{"formula": "Hf4NiBi2", "sg": "I4/mcm", "xc": "r²SCAN", "volumetric mass density [g/cc]": 12.65, "formation energy with respect to competing phases [meV per atom]": 10, "cohesive energy Ec [eV atom⁻¹]": 5.26, "density of states at the Fermi energy [per eV per atom]": 0.87}
{"formula": "Zn2GaO2N", "sg": "Cmc2_1", "xc": "r²SCAN", "volumetric mass density [g/cc]": 5.83, "formation energy with respect to competing phases [meV per atom]": 18, "cohesive energy Ec [eV atom⁻¹]": 4.01}
{"formula": "AlB2-type ScB2", "observed": "density 3.67 g/cm³ (hexagonal, theoretical density)", "xc": "r²SCAN", "volumetric mass density [g/cc]": 3.67, "formation energy with respect to competing phases [meV per atom]": -463, "cohesive energy Ec [eV atom⁻¹]": 6.37, "density of states at the Fermi energy [per eV per atom]": 0.28}
{"formula": "CdTe", "observed": "density 5.86 g/cm³ (cubic), cohesive energy 2.2 eV per atom", "xc": "r2SCAN+rVV10", "volumetric mass density [g/cc]": 5.72, "formation energy with respect to competing phases [meV per atom]": -292, "cohesive energy Ec [eV atom⁻¹]": 2.42}
{"formula": "chalcopyrite CaGeN2", "xc": "r2SCAN+rVV10", "volumetric mass density [g/cc]": 4.50, "formation energy with respect to competing phases [meV per atom]": -141, "cohesive energy Ec [eV atom⁻¹]": 4.83}
{"formula": "BiSc3S6", "sg": "P2_1/m", "xc": "r²SCAN", "volumetric mass density [g/cc]": 4.24, "formation energy with respect to competing phases [meV per atom]": 47, "cohesive energy Ec [eV atom⁻¹]": 4.92}
{"formula": "Nb13Sn3", "sg": "Pmmm", "case": "nonmagnetic calculation", "xc": "r²SCAN", "volumetric mass density [g/cc]": 8.74, "cohesive energy Ec [eV atom⁻¹]": 6.00, "density of states at the Fermi energy [per eV per atom]": 0.954}
{"formula": "Pd3CuGa", "sg": "Cmcm", "xc": "r2SCAN+rVV10", "volumetric mass density [g/cc]": 10.93, "formation energy with respect to competing phases [meV per atom]": 4, "cohesive energy Ec [eV atom⁻¹]": 4.55, "density of states at the Fermi energy [per eV per atom]": 0.27}
{"formula": "face-centered cubic Tl", "case": "nonmagnetic calculation", "observed": "Tl (P63/mmc): cohesive energy 1.87 eV per atom (0 K); Tl (hcp, P63/mmc): density 11860 kg/m³", "xc": "r²SCAN", "volumetric mass density [g/cc]": 11.39, "cohesive energy Ec [eV atom⁻¹]": 2.07, "density of states at the Fermi energy [per eV per atom]": 0.593}
{"formula": "NiPdTe", "sg": "P2_1/m", "case": "nonmagnetic calculation", "xc": "r²SCAN", "volumetric mass density [g/cc]": 9.71, "cohesive energy Ec [eV atom⁻¹]": 3.84, "density of states at the Fermi energy [per eV per atom]": 0.702}
{"formula": "L12 UIr3", "xc": "r²SCAN", "volumetric mass density [g/cc]": 20.68, "formation energy with respect to competing phases [meV per atom]": -110, "cohesive energy Ec [eV atom⁻¹]": 7.38, "density of states at the Fermi energy [per eV per atom]": 0.97}
{"formula": "Sr3Hf2O7", "sg": "Cmc21", "xc": "r²SCAN", "volumetric mass density [g/cc]": 6.95, "formation energy with respect to competing phases [meV per atom]": 6, "cohesive energy Ec [eV atom⁻¹]": 6.70}